First-principles data

Within Boltzmann equation in r2SCAN+U, spinel CoGa$_2$O$_4$ (temperature: 300) (remark: without scattering by spins) is found to have an average lattice thermal conductivity at room temperature (r2SCAN+U) of 24.2 W m-1 K-1, a smallest principal value of the lattice thermal conductivity tensor at room temperature from the Boltzmann transport equation with r²SCAN+U of 24.18 W m-1 K-1 and a ratio of maximum to minimum directional lattice thermal conductivity at room temperature from the Boltzmann transport equation with r2SCAN+U of 1.00. Experimentally, it has a thermal conductivity of 13.4 W/(m K) (spinel, single crystal, 298 K).
tetragonal Mg$_2$O$_4$Ti (temperature: 300) was studied in Boltzmann equation in r2SCAN+U, where its average lattice thermal conductivity at room temperature (r2SCAN+U) equals 14.16 W m-1 K-1, its smallest principal value of the lattice thermal conductivity tensor at room temperature from the Boltzmann transport equation with r²SCAN+U equals 13.96 W m-1 K-1, its ratio of maximum to minimum directional lattice thermal conductivity at room temperature from the Boltzmann transport equation with r2SCAN+U equals 1.04, its r2SCAN+U BTE mode-averaged phonon linewidth normalized by frequency at room temperature equals 1.49 % and its wave-like tunneling fraction of the lattice thermal conductivity at room temperature from the Boltzmann transport equation with r2SCAN+U equals 5.46 %.
Within Boltzmann equation in r2SCAN+U, INaNi$_2$O$_6$ [R-3] (temperature: 300) (remark: without scattering by spins) is found to have an average lattice thermal conductivity at room temperature (r2SCAN+U) of 8.29 W m-1 K-1, a smallest principal value of the lattice thermal conductivity tensor at room temperature from the Boltzmann transport equation with r²SCAN+U of 1.08 W m-1 K-1 and a ratio of maximum to minimum directional lattice thermal conductivity at room temperature from the Boltzmann transport equation with r2SCAN+U of 10.97.
Ti2VO4 [C2/m] (temperature: 300) was studied in Boltzmann equation in r2SCAN+U (remark: without scattering by spins), where its average lattice thermal conductivity at room temperature (r2SCAN+U) equals 18.72 W m-1 K-1, its smallest principal value of the lattice thermal conductivity tensor at room temperature from the Boltzmann transport equation with r²SCAN+U equals 13.92 W m-1 K-1 and its ratio of maximum to minimum directional lattice thermal conductivity at room temperature from the Boltzmann transport equation with r2SCAN+U equals 1.58.
LaMoO$_3$ [Pnma] (temperature: 300) was studied in Boltzmann equation in r2SCAN+U (remark: without scattering by spins), where its average lattice thermal conductivity at room temperature (r2SCAN+U) equals 5.20 W m-1 K-1, its smallest principal value of the lattice thermal conductivity tensor at room temperature from the Boltzmann transport equation with r²SCAN+U equals 4.98 W m-1 K-1 and its ratio of maximum to minimum directional lattice thermal conductivity at room temperature from the Boltzmann transport equation with r2SCAN+U equals 1.08.
CuGd$_3$O$_6$ [P-1] (temperature: 300) was studied in Boltzmann equation in r2SCAN+U (remark: without scattering by spins), where its average lattice thermal conductivity at room temperature (r2SCAN+U) equals 3.70 W m-1 K-1, its smallest principal value of the lattice thermal conductivity tensor at room temperature from the Boltzmann transport equation with r²SCAN+U equals 3.23 W m-1 K-1 and its ratio of maximum to minimum directional lattice thermal conductivity at room temperature from the Boltzmann transport equation with r2SCAN+U equals 1.27.
Within Boltzmann equation in r2SCAN+U, LiNiSnO4 [Imma] (temperature: 300) (remark: without scattering by spins) is found to have an average lattice thermal conductivity at room temperature (r2SCAN+U) of 10.66 W m-1 K-1, a smallest principal value of the lattice thermal conductivity tensor at room temperature from the Boltzmann transport equation with r²SCAN+U of 9.02 W m-1 K-1 and a ratio of maximum to minimum directional lattice thermal conductivity at room temperature from the Boltzmann transport equation with r2SCAN+U of 1.39.
Within Boltzmann equation in r2SCAN+U, AlFeLa$_2$O$_6$ [P2$_1$/c] (temperature: 300) (remark: without scattering by spins) is found to have an average lattice thermal conductivity at room temperature (r2SCAN+U) of 4.39 W m-1 K-1, a smallest principal value of the lattice thermal conductivity tensor at room temperature from the Boltzmann transport equation with r²SCAN+U of 3.48 W m-1 K-1 and a ratio of maximum to minimum directional lattice thermal conductivity at room temperature from the Boltzmann transport equation with r2SCAN+U of 1.42.
tetragonal O$_3$SrTi [I4/mcm] (temperature: 300) was studied in Boltzmann equation in r2SCAN+U, where its average lattice thermal conductivity at room temperature (r2SCAN+U) equals 5.91 W m-1 K-1, its smallest principal value of the lattice thermal conductivity tensor at room temperature from the Boltzmann transport equation with r²SCAN+U equals 5.80 W m-1 K-1, its ratio of maximum to minimum directional lattice thermal conductivity at room temperature from the Boltzmann transport equation with r2SCAN+U equals 1.05, its r2SCAN+U BTE mode-averaged phonon linewidth normalized by frequency at room temperature equals 5.06 % and its wave-like tunneling fraction of the lattice thermal conductivity at room temperature from the Boltzmann transport equation with r2SCAN+U equals 19.46 %. Measurements on O3SrTi (cubic, Pm-3m) find a thermal conductivity of 11.2 W/(m K) (single crystal, 300 K).
Within Boltzmann equation in r2SCAN+U, NiO$_4$V [C2/c] (temperature: 300) (remark: without scattering by spins) is found to have an average lattice thermal conductivity at room temperature (r2SCAN+U) of 10.77 W m-1 K-1, a smallest principal value of the lattice thermal conductivity tensor at room temperature from the Boltzmann transport equation with r²SCAN+U of 7.76 W m-1 K-1 and a ratio of maximum to minimum directional lattice thermal conductivity at room temperature from the Boltzmann transport equation with r2SCAN+U of 1.85.
Within Boltzmann equation in r2SCAN+U, O$_4$TiV$_2$ [Cmmm] (temperature: 300) (remark: without scattering by spins) is found to have an average lattice thermal conductivity at room temperature (r2SCAN+U) of 13.65 W m-1 K-1, a smallest principal value of the lattice thermal conductivity tensor at room temperature from the Boltzmann transport equation with r²SCAN+U of 8.73 W m-1 K-1 and a ratio of maximum to minimum directional lattice thermal conductivity at room temperature from the Boltzmann transport equation with r2SCAN+U of 2.46.
NiO$_6$TeTi [P312] (temperature: 300) was studied in Boltzmann equation in r2SCAN+U (remark: without scattering by spins), where its average lattice thermal conductivity at room temperature (r2SCAN+U) equals 7.56 W m-1 K-1, its smallest principal value of the lattice thermal conductivity tensor at room temperature from the Boltzmann transport equation with r²SCAN+U equals 6.94 W m-1 K-1 and its ratio of maximum to minimum directional lattice thermal conductivity at room temperature from the Boltzmann transport equation with r2SCAN+U equals 1.14.
MnO$_6$TeZn [P4$_2$nm] (temperature: 300) was studied in Boltzmann equation in r2SCAN+U (remark: without scattering by spins), where its average lattice thermal conductivity at room temperature (r2SCAN+U) equals 15.72 W m-1 K-1, its smallest principal value of the lattice thermal conductivity tensor at room temperature from the Boltzmann transport equation with r²SCAN+U equals 15.28 W m-1 K-1 and its ratio of maximum to minimum directional lattice thermal conductivity at room temperature from the Boltzmann transport equation with r2SCAN+U equals 1.09.
LiMnO$_4$V [Cmcm] (temperature: 300) was studied in Boltzmann equation in r2SCAN+U (remark: without scattering by spins), where its average lattice thermal conductivity at room temperature (r2SCAN+U) equals 6.19 W m-1 K-1, its smallest principal value of the lattice thermal conductivity tensor at room temperature from the Boltzmann transport equation with r²SCAN+U equals 5.55 W m-1 K-1 and its ratio of maximum to minimum directional lattice thermal conductivity at room temperature from the Boltzmann transport equation with r2SCAN+U equals 1.25.
Within Boltzmann equation in r2SCAN+U, Mn$_3$Ni$_{34}$O$_{40}$ [I4/mmm] (remark: without scattering by spins) is found to have an average lattice thermal conductivity at room temperature (r2SCAN+U) of 16.46 W m-1 K-1.
Within Boltzmann equation in r2SCAN+U, LiNbNiO$_4$ [P4$_1$22] (temperature: 300) (remark: without scattering by spins) is found to have an average lattice thermal conductivity at room temperature (r2SCAN+U) of 4.80 W m-1 K-1, a smallest principal value of the lattice thermal conductivity tensor at room temperature from the Boltzmann transport equation with r²SCAN+U of 4.58 W m-1 K-1 and a ratio of maximum to minimum directional lattice thermal conductivity at room temperature from the Boltzmann transport equation with r2SCAN+U of 1.12.